[HSE06] HfZrO4 in Pc, W on Hf's site next to Y on Hf's site, an ordered alloy: metastable (−2/−3) level relative to the valence band maximum = 5.17 eV, metastable (−2/−3) level's depth below the conduction band minimum = 0.42 eV